Simulation summary

We ran LDA on a neutral missing niobium atom in monoclinic TiTaNbC3 (Cm) (under +0.75% of biaxial strain in the (10-10) plane, 24-atom cell) and found that its density of states within about 0.4 eV of the Fermi energy is 0.254 states/eV per atom.
When a two-dimensional crystal of rhombohedral indium monosulfide (R3m) (1 layer) is calculated with PBE+D3(BJ), the E_vac − E_CBM is 4.56 eV.
We ran PBEsol on an antimony-for-germanium substitution (site 4 of 10) in trigonal Ge5Si3 (P3m1) (3.33% Sb) and found that its length of lattice vector a is 3.958 Å, its c-axis length is 25.96 Å, its mean dopant–neighbour distance over the 4 closest atoms is 2.608 Å and its lattice volume change on a per-atom basis is 1.116 %.
We ran RPBE on the orthorhombic Cd2ZnTe3 (010) surface (Imm2) (20.2 Å film) and found that its IP is 5.11 eV.
We ran RPBE on the (110) surface of 3C-SiC (F-43m) (6.2 Å film, hydrogen-capped) and found that its IP is 5.02 eV.
We ran PBE on a neutral Te-on-Pb antisite (next to 3 Se and 3 Te) in Pb2SeTe (R-3m) (32-atom cell) and found that its theoretical HOMO-LUMO gap is 0.000 eV.
We ran PBEsol on a neutral missing carbon atom in rhombohedral LaLuCO (R3m) (28-atom cell, from the pure elements) and found that its formation energy is -0.16 eV.
When orthorhombic In2Al2P3As (Cmm2) is calculated with MACE-MPA-0 (machine-learned potential), the Debye temperature Θ_D from the average sound velocity is 347.9 K.
When monoclinic Sc3In2AlN6 (C2/m) is calculated with PET-MAD-S 1.6 (machine-learned potential) (remark: without LO-TO splitting), the highest optical phonon frequency at Γ is 680 1/cm.
When the tetragonal ditantalum nitride (110) surface (I4_1/amd) (6.2 Å film) is calculated with optB86b-vdW, the work function Φ is 3.92 eV.
When a sheet of InSb3Se3Te3 is calculated with PBEsol (remark: doubtful), the IP is 5.33 eV.
When Sc4InAlGa2N8 (P2/m) is calculated with r2SCAN (remark: doubtful), the average electron effective mass is 0.37 mₑ.